crystal, symmetry, system, functional, result
tetragonal YGaAl2N4, "P-42m, No. 111", applied [110]–[001] shear of +3.6%, DFT (PBEsol), average nearest-neighbor distance 1.963 Å; shortest Al–neighbor distance in the first coordination shell 1.922 Å; longest Al bond length in the first coordination shell 1.939 Å
cubic Ca2HgSb, "Fm-3m, No. 225", "ε_biax = +3% in the (111) plane, all other strains zero", DFT (PBEsol), average nearest-neighbor distance 3.268 Å; shortest Ca–neighbor distance in the first coordination shell 3.266 Å; longest Ca bond length in the first coordination shell 3.360 Å
Ba2SrTi3O9, P3m1, "+2% uniaxial strain along [1-100], other dimensions held", DFT (PBE), average nearest-neighbor distance 2.049 Å; shortest Ti–neighbor distance in the first coordination shell 1.861 Å; longest Ti bond length in the first coordination shell 1.889 Å
P (elemental phosphorus), -, two-dimensional crystal, DFT (PBEsol), average nearest-neighbor distance 2.213 Å; distance between the outermost atomic planes 2.114 Å; lattice constant a 3.283 Å; lattice constant b 4.436 Å; avg. NN distance at the P site (3 neighbors) 2.221 Å
tetragonal CsInTi2O6, "P4/mmm, No. 123", fixed CsInHf2O6 cell, DFT (PBE), average nearest-neighbor distance 2.188 Å; avg. NN distance at the Ti site (6 neighbors) 2.083 Å
Pt2GeSi, Pmc21, +2.25% shear strain between [001] and [100], DFT (PBEsol), average nearest-neighbor distance 2.431 Å; shortest Ge–neighbor distance in the first coordination shell 2.486 Å; longest Ge bond length in the first coordination shell 2.963 Å
gamma-copper monobromide, -, "ε_biax = +3% in the (001) plane, all other strains zero", DFT (PBEsol), average nearest-neighbor distance 2.469 Å; shortest Br–neighbor distance in the first coordination shell 2.469 Å; longest Br bond length in the first coordination shell 2.469 Å
Fe7Co4Ni3, P4mm, +2.25% shear strain between [110] and [001], DFT (PBEsol), average nearest-neighbor distance 2.397 Å; shortest Ni–neighbor distance in the first coordination shell 2.380 Å; longest Ni bond length in the first coordination shell 2.862 Å
WMoS4, -, "two-dimensional crystal, +0.5% equibiaxial in-plane strain", DFT (PBE), average nearest-neighbor distance 2.417 Å; distance between the outermost atomic planes 3.125 Å; shortest S–neighbor distance in the first coordination shell 2.414 Å; longest S bond length in the first coordination shell 2.426 Å
trigonal AsAlN2, "P3m1, No. 156", fixed InAlN2 cell, DFT (PBEsol), average nearest-neighbor distance 1.955 Å; avg. NN distance at the As site (4 neighbors) 2.173 Å
SnZrTiS6, -, two-dimensional crystal, DFT (PBE), average nearest-neighbor distance 2.487 Å; distance between the outermost atomic planes 2.898 Å; lattice constant a 6.262 Å; avg. NN distance at the Sn site (6 neighbors) 2.587 Å
tetragonal HfZrO4 (hafnium zirconate), "P-4m2, No. 115", fixed HfTiO4 cell, DFT (PBEsol), average nearest-neighbor distance 2.047 Å; avg. NN distance at the Zr site (4 neighbors) 2.053 Å
Ti2Al3C4, P63/mmc, on the lattice of Zr2Al3C4, r2SCAN meta-GGA, average nearest-neighbor distance 2.105 Å; avg. NN distance at the Ti site (6 neighbors) 2.358 Å
MnFeGe2, P6/mmm, "+1% biaxial strain in the (0001) plane, other dimensions held", DFT-LDA, average nearest-neighbor distance 2.437 Å; shortest Ge–neighbor distance in the first coordination shell 2.427 Å; longest Ge bond length in the first coordination shell 2.473 Å
PbSnSSe, R3m, +2.25% shear strain between [1-100] and [0001], DFT (PBE), average nearest-neighbor distance 2.908 Å; shortest S–neighbor distance in the first coordination shell 2.887 Å; longest S bond length in the first coordination shell 3.088 Å
tetragonal TiSn3O6, "P4/mmm, No. 123", fixed TiPb3O6 cell, DFT (PBEsol), average nearest-neighbor distance 2.166 Å; Sn-site bond distance averaged over the first neighbor shell 2.725 Å